DFT results

With PET-OMAD-S (machine-learned potential), we obtain for ordered CuSe₁.₅S₀.₅ (Pm) an energy of formation of -0.12 eV/atom. Calculations on ordered Hf₀.₇₅Zr₀.₂₅O₂ (P4̄2m) with PBEsol yield a mean electronic relative permittivity of 5.251, a long-wavelength refractive index (mean over directions) of 2.292 and a birefringence (extraordinary less ordinary index) of -0.110. With PBE+D3(BJ), we obtain for a neutral vacancy on the Se sublattice (V(Se)) (next to 3 Mo) in TaMoS₂Se₂ (P3m1) (24-atom cell) a mean outward shift of the defect site's first shell of neighbours of -0.030 Å and a largest shift of a host atom of 0.045 Å. Calculations on Y2ScInN4 (R-3m) with PBEsol yield a lattice constant a of 3.354 Å, a lattice constant c of 32.17 Å, a density of 6.255 g/cm³, a mean distance to the nearest neighbour of 2.339 Å and a shortest distance between two atoms of 2.313 Å.